Compound, Space group, Theory, Electron effective mass [m_0]
tetragonal lanthanum gold nitride (LaAuN), "I4/mmm, no. 139", DFT (r2SCAN), 0.54